* GaNb in Cmcm, no. 63, -1.5% biaxial strain in the (010) plane: HSEsol wavenumber of the lowest-lying optical phonon at the Brillouin zone centre (negative if imaginary) 91.29 cm^-1
* NiTa2W3 in R-3m, no. 166: MACE-MPA-0 (machine-learned potential) wavenumber of the lowest-lying optical phonon at the Brillouin zone centre (negative if imaginary) 64.78 cm^-1